Simulation summary

C15H21NO2 [P-1]; r²SCAN+rVV10; number of 2p electrons per carbon atom in filled states 2.9; DOS-weighted average of E − E_VBM over occupied C 2p states -4.07 eV; number of 1s electrons per hydrogen atom in filled states 0.7; DOS-weighted average of E − E_VBM over occupied H 1s states -5.09 eV; number of 2p electrons per oxygen atom in filled states 4.7; DOS-weighted average of E − E_VBM over occupied O 2p states -2.80 eV
Zr2ON2 [P1]; r2SCAN; number of 4d electrons per zirconium atom in filled states 1.9; DOS-weighted average of E − E_VBM over occupied Zr 4d states -3.12 eV; number of 2p electrons per oxygen atom in filled states 4.9; DOS-weighted average of E − E_VBM over occupied O 2p states -3.88 eV; number of 2p electrons per nitrogen atom in filled states 4.2; DOS-weighted average of E − E_VBM over occupied N 2p states -2.02 eV
ScNi6Zn6 [Immm]; r2SCAN; number of 3d electrons per scandium atom in filled states 2.1; occupied Sc 3d band center relative to the Fermi level -2.26 eV; number of 3d electrons per nickel atom in filled states 9.0; occupied Ni 3d band center relative to the Fermi level -1.79 eV; number of 3d electrons per zinc atom in filled states 10; occupied Zn 3d band center relative to the Fermi level -7.35 eV
C26H30N8NiS4 [P-1]; r²SCAN+rVV10; number of 1s electrons per hydrogen atom in filled states 0.6; DOS-weighted average of E − E_VBM over occupied H 1s states -6.57 eV; number of 3p electrons per sulfur atom in filled states 4.3; DOS-weighted average of E − E_VBM over occupied S 3p states -3.50 eV
Hf2TaNbGe2 [Immm]; r2SCAN; number of 5d electrons per hafnium atom in filled states 3.1; occupied Hf 5d band center relative to the Fermi level -2.10 eV; number of 5d electrons per tantalum atom in filled states 4.0; occupied Ta 5d band center relative to the Fermi level -2.21 eV; number of 4d electrons per niobium atom in filled states 4.4; occupied Nb 4d band center relative to the Fermi level -2.18 eV
CaAl2P2 [P6_3/mmc]; r2SCAN; number of 3p electrons per aluminum atom in filled states 1.9; number of 3p electrons per phosphorus atom in filled states 4.3; DOS-weighted average of E − E_VBM over occupied P 3p states -3.61 eV
ordered AuSe0.5S0.5 [Cm]; r²SCAN+rVV10; number of 5d electrons per gold atom in filled states 9.4; DOS-weighted average of E − E_VBM over occupied Au 5d states -3.75 eV; number of 4p electrons per selenium atom in filled states 4.4; DOS-weighted average of E − E_VBM over occupied Se 4p states -3.36 eV; number of 3p electrons per sulfur atom in filled states 4.6; DOS-weighted average of E − E_VBM over occupied S 3p states -3.51 eV
NaSeBr4 [P-1]; r²SCAN+rVV10; number of 4p electrons per selenium atom in filled states 3.5; number of 4p electrons per bromine atom in filled states 5.3; DOS-weighted average of E − E_VBM over occupied Br 4p states -2.20 eV
LaMgRh [Pnma]; r2SCAN; number of 5d electrons per lanthanum atom in filled states 2.4; occupied La 5d band center relative to the Fermi level -2.14 eV; number of 4f electrons per lanthanum atom in filled states 0.2; occupied La 4f band center relative to the Fermi level -1.72 eV; number of 4d electrons per rhodium atom in filled states 8.6; occupied Rh 4d band center relative to the Fermi level -2.21 eV
2H-niobium diselenide [P6_3/mmc]; r²SCAN+rVV10; number of 4d electrons per niobium atom in filled states 4.1; number of 4p electrons per selenium atom in filled states 4.3; occupied Se 4p band center relative to the Fermi level -3.05 eV
BaSrZrSnO6 [F-43m]; r2SCAN; number of 5p electrons per barium atom in filled states 5.9; DOS-weighted average of E − E_VBM over occupied Ba 5p states -10.37 eV; number of 4d electrons per zirconium atom in filled states 1.9; DOS-weighted average of E − E_VBM over occupied Zr 4d states -2.85 eV; number of 5s electrons per tin atom in filled states 0.6; DOS-weighted average of E − E_VBM over occupied Sn 5s states -6.19 eV
Ta4BTe8 [Pbam]; r²SCAN+rVV10; number of 5p electrons per tellurium atom in filled states 4.1; occupied Te 5p band center relative to the Fermi level -3.14 eV
CaRh4In8 [I4/mmm]; r2SCAN; number of 4d electrons per rhodium atom in filled states 8.5; occupied Rh 4d band center relative to the Fermi level -2.25 eV; number of 5s electrons per indium atom in filled states 1.0; occupied In 5s band center relative to the Fermi level -6.17 eV; number of 5p electrons per indium atom in filled states 2.1; occupied In 5p band center relative to the Fermi level -3.56 eV
Ni9GaSi2 [P4/mmm]; r2SCAN; number of 3p electrons per silicon atom in filled states 3.0; occupied Si 3p band center relative to the Fermi level -5.10 eV
Sc2Ni4GaSi3 [P-4m2]; r2SCAN; number of 3d electrons per scandium atom in filled states 1.9; occupied Sc 3d band center relative to the Fermi level -2.21 eV; number of 3d electrons per nickel atom in filled states 8.9; occupied Ni 3d band center relative to the Fermi level -2.45 eV; number of 4s electrons per gallium atom in filled states 1.2; occupied Ga 4s band center relative to the Fermi level -7.38 eV
RbCu2AuS2 [C2/m]; r²SCAN+rVV10; number of 3p electrons per sulfur atom in filled states 4.9; DOS-weighted average of E − E_VBM over occupied S 3p states -3.66 eV
Sc4AsTe3 [I4/mmm]; r2SCAN; number of 5s electrons per tellurium atom in filled states 1.7; occupied Te 5s band center relative to the Fermi level -12.87 eV; number of 5p electrons per tellurium atom in filled states 4.7; occupied Te 5p band center relative to the Fermi level -4.52 eV
Y2Pd2O7 [Fd-3m]; r2SCAN; number of 4d electrons per yttrium atom in filled states 1.1; DOS-weighted average of E − E_VBM over occupied Y 4d states -3.07 eV; number of 4d electrons per palladium atom in filled states 7.9; DOS-weighted average of E − E_VBM over occupied Pd 4d states -3.46 eV; number of 2p electrons per oxygen atom in filled states 4.9; DOS-weighted average of E − E_VBM over occupied O 2p states -2.70 eV
ordered Mg0.5Zn2.5Ti2 [P4/mmm]; r2SCAN; number of 3d electrons per titanium atom in filled states 3.2; occupied Ti 3d band center relative to the Fermi level -1.48 eV; number of 3d electrons per zinc atom in filled states 9.9; occupied Zn 3d band center relative to the Fermi level -7.34 eV
Sc2Zr4Ga3N3 [C2/c]; r2SCAN; number of 3d electrons per scandium atom in filled states 1.7; occupied Sc 3d band center relative to the Fermi level -2.48 eV; number of 4d electrons per zirconium atom in filled states 2.7; occupied Zr 4d band center relative to the Fermi level -2.76 eV; number of 4s electrons per gallium atom in filled states 1.2; occupied Ga 4s band center relative to the Fermi level -5.96 eV
Ba4PuNb3O12 [Im-3m]; r²SCAN+U; number of 4d electrons per niobium atom in filled states 2.8; occupied Nb 4d band center relative to the Fermi level -5.53 eV; number of 2p electrons per oxygen atom in filled states 5.0; occupied O 2p band center relative to the Fermi level -5.31 eV
cesium hexafluoroaluminate [R-3]; r2SCAN; number of 5p electrons per cesium atom in filled states 5.9; DOS-weighted average of E − E_VBM over occupied Cs 5p states -4.93 eV; number of 3p electrons per aluminum atom in filled states 0.5; DOS-weighted average of E − E_VBM over occupied Al 3p states -2.46 eV; number of 2p electrons per fluorine atom in filled states 5.8; DOS-weighted average of E − E_VBM over occupied F 2p states -1.09 eV
cesium oxotetrafluorovanadate(V) [Pnma]; r2SCAN; number of 2p electrons per fluorine atom in filled states 5.5; DOS-weighted average of E − E_VBM over occupied F 2p states -1.70 eV
Ce2Ni2Sn [Immm]; r2SCAN; number of 5d electrons per cerium atom in filled states 2.4; occupied Ce 5d band center relative to the Fermi level -2.20 eV; number of 4f electrons per cerium atom in filled states 1.2; occupied Ce 4f band center relative to the Fermi level -0.40 eV; number of 3d electrons per nickel atom in filled states 8.9; occupied Ni 3d band center relative to the Fermi level -1.84 eV
Ba6RhF [C2/m]; r²SCAN+rVV10; number of 5p electrons per barium atom in filled states 6.0; occupied Ba 5p band center relative to the Fermi level -14.43 eV; number of 4d electrons per rhodium atom in filled states 9.0; occupied Rh 4d band center relative to the Fermi level -2.12 eV; number of 2p electrons per fluorine atom in filled states 5.8; occupied F 2p band center relative to the Fermi level -6.78 eV
C18H26Mo4N6O14 [P-1]; r²SCAN+rVV10; number of 2p electrons per nitrogen atom in filled states 3.4; DOS-weighted average of E − E_VBM over occupied N 2p states -4.54 eV; number of 1s electrons per hydrogen atom in filled states 0.7; DOS-weighted average of E − E_VBM over occupied H 1s states -4.58 eV; number of 4d electrons per molybdenum atom in filled states 3.4; DOS-weighted average of E − E_VBM over occupied Mo 4d states -4.17 eV
Fe3Cr2Si3O12 [Cc]; r²SCAN+U; number of 3d electrons per iron atom in filled states 6.2; DOS-weighted average of E − E_VBM over occupied Fe 3d states -3.37 eV; number of 3d electrons per chromium atom in filled states 4.1; DOS-weighted average of E − E_VBM over occupied Cr 3d states -2.68 eV; number of 3p electrons per silicon atom in filled states 0.9; DOS-weighted average of E − E_VBM over occupied Si 3p states -5.81 eV
GdCrB4 [Pbam]; r2SCAN; number of 5d electrons per gadolinium atom in filled states 2.1; occupied Gd 5d band center relative to the Fermi level -3.99 eV; number of 4f electrons per gadolinium atom in filled states 7.0; occupied Gd 4f band center relative to the Fermi level -4.34 eV; number of 3d electrons per chromium atom in filled states 4.9; occupied Cr 3d band center relative to the Fermi level -2.58 eV
CaCeO2Te [I4mm]; r2SCAN; number of 5s electrons per tellurium atom in filled states 1.8; DOS-weighted average of E − E_VBM over occupied Te 5s states -10.16 eV; number of 5p electrons per tellurium atom in filled states 4.8; DOS-weighted average of E − E_VBM over occupied Te 5p states -1.58 eV
SrCoTeO5 [C2/c]; r²SCAN+U; number of 3d electrons per cobalt atom in filled states 7.2; DOS-weighted average of E − E_VBM over occupied Co 3d states -2.61 eV; number of 5s electrons per tellurium atom in filled states 0.7; DOS-weighted average of E − E_VBM over occupied Te 5s states -10.34 eV; number of 5p electrons per tellurium atom in filled states 1.2; DOS-weighted average of E − E_VBM over occupied Te 5p states -6.24 eV
Cu7Ag [C2/m]; r2SCAN; number of 3d electrons per copper atom in filled states 9.8; occupied Cu 3d band center relative to the Fermi level -2.91 eV; number of 4d electrons per silver atom in filled states 9.8; occupied Ag 4d band center relative to the Fermi level -5.58 eV
SrLaRh2N2 [P-4m2]; r2SCAN; number of 2p electrons per nitrogen atom in filled states 4.1; occupied N 2p band center relative to the Fermi level -4.36 eV